Calculated properties

formula, space group, lab value, method, remark, electronic contribution to the thermal conductivity at 300 K (Wiedemann–Franz law) [W m-1 K-1], Pugh's ratio B/G, longitudinal sound velocity [km/s], shear-wave speed cs [km/s], average sound velocity [km/s], Debye temperature (ΘD) [K], minimum lattice contribution to the thermal conductivity [W m-1 K-1]
Ti2SnC MAX phase, -, -, r²SCAN, "metallic, and in good metals electrons carry most of the heat", 52, 1.46, 6.65, 3.98, 4.41, 533, 1.3
YNi3Ga2, "P6/mmm, #191", -, r²SCAN, "metallic, and in good metals electrons carry most of the heat", 33, 2.15, 5.44, 2.92, 3.26, 396, 1.0
CaNiRuB2, "I-4m2, #119", -, r²SCAN, "metallic, and in good metals electrons carry most of the heat", 16, 1.38, 6.01, 3.65, 4.03, 502, 1.3
LaPd5, P6/mmm, -, r²SCAN, "metallic, and in good metals electrons carry most of the heat", 15, 3.01, 4.47, 2.15, 2.41, 272, 0.70
TiVN, P4/nmm, -, r²SCAN, "metallic, and in good metals electrons carry most of the heat", 45, 1.73, 8.67, 4.96, 5.51, 738, 2.1
alpha-MoSi2, I4/mmm, Debye temperature 684 K, r²SCAN, "metallic, and in good metals electrons carry most of the heat", 50, 1.12, 8.74, 5.58, 6.13, 770, 2.0
CaCoRuSi2, "I-4m2, #119", -, r²SCAN, "metallic, and in good metals electrons carry most of the heat", 30, 1.60, 6.45, 3.77, 4.18, 495, 1.2
CaY2Cu, P4/mmm, -, r²SCAN, "metallic, and in good metals electrons carry most of the heat", 15, 1.86, 4.23, 2.37, 2.64, 255, 0.53